## Ba1 In1(001) surface in #63, Ba1 In1 termination above Ba1 In1
r2SCAN meta-GGA results
surface energy: 0.5 J/m²

## As1 Na3(10-10) surface in #194, half a layer of Na termination above Na2As
r2SCAN meta-GGA results
surface energy: 0.3 J/m²

## CuIn5S8 in F-43m, (110) surface, ending in half a plane of In2S4 over CuIn3S4
r2SCAN meta-GGA results
surface energy: 0.5 J/m²

## N1 Na5 O4 W1(110) surface in #36, half a layer of Na termination above N, O, half a layer of Na and NaWO
r2SCAN meta-GGA results
surface energy: 0.7 J/m²